First-principles data

compound & space group & case & theory & remark & result \\
\hline
triclinic InAlGa₂P₂Sb₂ & P1 & - & r2SCAN & - & vL (polycrystal) 4.960 km s⁻¹; isotropic aggregate VS 2.852 km s⁻¹; θD^el 320.0 K \\
cubic GaBi₃ & Pm3̄m & - & PBEsol & - & volume 28.0 A^3/atom \\
SmCoSb2 & P4/nmm & (100) surface, 4.3 Å film & PBEsol & - & net magnetic moment μ 1.29 μB/atom \\
orthorhombic V₅Ga₃ & Fmmm & - & r²SCAN+SOC & - & density of electronic states g(E) within roughly 0.4 eV on either side of the Fermi level 0.609 states/eV per atom \\
Sr2In3Bi2 & C2/m & (110) surface, 9.5 Å film & HSE06 & - & density of electronic states g(E) within roughly 0.2 eV on either side of the Fermi level 0.358 states/eV per atom \\
cubic Ti₃V₅Cr₁₆ & P4̄3m & - & SCAN+rVV10 & doubtful: it includes the strain energy of another functional's geometry & formation energy 0.13 eV atom⁻¹ \\
MgIrP & P21/c & (010) surface, 7.7 Å film & LDA & - & density of electronic states g(E) within roughly 0.2 eV on either side of the Fermi level 0.404 states/eV per atom \\
orthorhombic WMoRu₄Ir₂ & Amm2 & neutral Ru(Ir) center, 32-atom cell & r²SCAN-L & - & density of electronic states g(E) within roughly 0.4 eV on either side of the Fermi level 0.748 states/eV per atom \\
cubic Mg₄SnGeO₈ & F4̄3m & - & HSE06 & - & volume 10.6 A^3/atom \\
orthorhombic Sc₃As₂S(010) surface & Immm & 8.0 Å film & LDA & doubtful: it includes the strain energy of another functional's geometry & surface energy σ 0.88 J/m² \\
triclinic Sc₆GeAs₂Te₃ & P1̄ & neutral As(Te) center (site 2 of 2), 36-atom cell & HSE06 & - & density of electronic states g(E) within roughly 0.4 eV on either side of the Fermi level 0.288 states/eV per atom \\
Nb₈Mo & - & (110)-oriented slab, about 14 Å thick, with Ti for the outermost Nb & r2SCAN & - & net magnetic moment μ 0.49 μB/atom \\